First-principles data

PBE+U predicts that FeVAlO4 (iron vanadium aluminum oxide) (space group Imma, no. 74) has a net magnetic moment μ of 0.29 μB/atom.
GGA-PBEsol predicts that ZnCrSi (zinc chromium silicide) (space group C2, no. 5) has a net magnetic moment μ of 0.25 μB/atom.
GGA-PBEsol gives Zr2FePt3 intermetallic (space group R-3m, no. 166) (+5.4% shear strain between [0001] and [1-100]) (remark: doubtful) a net magnetic moment μ of 0.30 μB/atom.
r²SCAN predicts that Ta4OsFe2Ir (space group R-3m) (-2.4% uniaxial strain along [0001]) has a net magnetic moment μ of 0.50 μB/atom.
GGA-PBEsol predicts that AuNi2Sn intermetallic (space group Fm-3m, no. 225) (on the lattice of PdNi2Sn) has a net magnetic moment μ of 0.00 μB/atom.
WC predicts that a sheet of FeI2 has a net magnetic moment μ of 1.33 μB/atom.
DFT-LDA gives VSnPtSe6 (vanadium tin platinum selenide) (space group P3m1, no. 156) (+1.5% uniaxial strain along [11-20], other dimensions held) a net magnetic moment μ of 0.14 μB/atom.
GGA-PBE gives TiNiAl (space group Amm2) a net magnetic moment μ of 0.17 μB/atom.